Calculated properties

Calculations on Ti2V2C3 [C2/m] with r2SCAN yield a density of 5.14 g/cm3, an energy relative to the most stable decomposition products of -6 meV atom⁻¹, a cohesive energy of 6.75 eV per atom and a DOS at the Fermi level of 0.38 per eV per atom.
With r2SCAN, we obtain for Cu27Se16 [Pm] a density of 6.61 g/cm3, an energy relative to the most stable decomposition products of 33 meV atom⁻¹, a cohesive energy of 3.53 eV per atom and a DOS at the Fermi level of 0.39 per eV per atom.
With r2SCAN, we obtain for Pd4AgHg3 [Cmmm] a density of 13.78 g/cm3, an energy relative to the most stable decomposition products of -6 meV atom⁻¹, a cohesive energy of 2.80 eV per atom and a DOS at the Fermi level of 0.23 per eV per atom.
Calculations on CsIr2B2 [P4/mmm] with r2SCAN+rVV10 yield a density of 9.15 g/cm3, an energy relative to the most stable decomposition products of 445 meV atom⁻¹, a cohesive energy of 5.53 eV per atom and a DOS at the Fermi level of 0.56 per eV per atom.